HSE06 gives Ag4Al3GaTe8 (Cm) (-4.5% uniaxial strain along [001], other dimensions held) (remark: doubtful) a computed energy band gap of 0.40 eV. SOGGA11 gives Cd4HfSiO8 (P2/m, #10) a computed energy band gap of 1.57 eV. r²SCAN+rVV10 predicts that Sc2TiZnN (P4/mmm, #123) (uniaxial strain ∥ [001]: -3%) has an average DOS within approximately ±0.2 eV of the Fermi level of 0.498 states/eV per atom. LDA gives GeSi8C (R3m, #160) a volume of 17.8 A^3/atom. WC predicts that Ni3Pd2Cu (P-3m1) (at 3 GPa) has a net magnetization of 0.37 μ_B/atom. r2SCAN gives Sr2HfSnO6 (C2/m, #12) a crystal density of 7.015 g/cm3, a mean nearest-neighbour distance of 2.154 Å, a unit-cell parameter a of 9.944 Å, a b of 5.752 Å, a cell length c of 5.779 Å and a conventional unit cell angle β of 125.5 deg. PBEsol gives Al7P2AsSb4 (R3m) a volume of 25.7 A^3/atom. PET-OMat-S+D3(BJ) (machine-learned potential) gives Sn3Zr2SSe9 (P3m1, #156) a volume of 24.9 A^3/atom. LDA+U+SOC gives UO2Br (Cmcm, #63) (+2.4% strain along the [100] axis, no transverse cell relaxation) a computed Eg (direct) of 1.668 eV. PBEsol predicts that CuNb2Sb3 (P-4m2, #115) has an average DOS within approximately ±0.2 eV of the Fermi level of 0.577 states/eV per atom, a G_VRH of 82.35 GPa, a Young's modulus E in the Hill approximation of 205.4 GPa, an elastic stiffness constant C11 of 207.4 GPa, an elastic stiffness constant C12 of 106.6 GPa and an elastic stiffness constant C13 of 85.97 GPa. MACE-MPA-0 (machine-learned potential) predicts that GeSn4S7Se3 (P3m1, #156) (remark: doubtful: it includes the strain energy of another functional's geometry) has a formation energy of -0.31 eV atom⁻¹. PET-OMat-S (machine-learned potential) predicts that Ti2Nb3Co5 (P4/mmm, #123) (constrained to the Ti2Nb3Ru5 lattice) has a G_VRH of 25.08 GPa, a Young's modulus E in the Hill approximation of 69.97 GPa, an elastic stiffness constant C11 of 161.8 GPa, an elastic stiffness constant C12 of 80.49 GPa, an elastic stiffness constant C13 of 144.8 GPa and an elastic stiffness constant C33 of 183.0 GPa.